formula & symmetry & system & method & remark & result \\
\hline
a-SiO2 (4.1 OH/nm²) & - & band of the Si-O stretch of OH bonded to Si (mixed with the bend of OH bonded to Si; the 3rd highest in wavenumber of 3 such; one mode per cell) at the reacting site after the step O-H* + O-Ru(C5H5)* → (O)2Ru* + CpH (earlier: RuCp2 binds at O-H and loses Cp as CpH), computational cell 1.5 nm² in area & PBEsol & one small patch, and a learned potential made the glass; the product may have lower forms & d_avg of the bonds involved in the stretching mode 1.623 Å \\
monoclinic HfO2 & P2_1/c, No. 14 & F-Ca pair (F_O–Ca_Hf), charge -1, on the O site with 3 Hf at 2.04 to 2.14 Å, atom: Hf with 6 O at 2.03 to 2.22 Å and 1 F at 2.09 Å, 2.1 Å from the defect & r2SCAN ΔSCF & such values missed their lab check, which had only other elements; the frozen core may make Hf's shifts 10 to 20% too large & Hf 4f BE shift vs. pristine crystal 0.12 eV; Hf 4f initial-state CLS vs. defect-free bulk 0.08 eV; screening contribution to the Hf 4f binding-energy shift with respect to the pristine crystal 0.04 eV \\
4H-SiC & P63mc & Si on C's site next to interstitial F, 4H polytype, charge 0, spin 1/2, on the hexagonal site of C, about Cs symmetry, nucleus: C with 4 Si at 1.86 to 1.90 Å, 3.17 Å from the atom with the most spin & HSE06 & this charge is never the stable one & isotropic ¹³C hyperfine coupling constant 21.0 MHz; anisotropic ¹³C HFC A_aniso (A∥ = A_iso + 2A_aniso) 6.34 MHz; integrated spin magnetization in the atom's Voronoi volume 0.060 electrons; site-projected net spin of s character (PAW sphere) 0.004 electrons; p contribution to the site's PAW-sphere spin magnetisation 0.032 electrons \\